Calculated properties

Ti2SrBaO6 [Cm]
functional: WC
remark: doubtful: it includes the strain energy of another functional's geometry
formation energy: -3.24 eV/atom

Zn2Hg3Pb3Se8 [Cmm2]
functional: DFT-PBE
mean electron effective mass: 0.33 m_e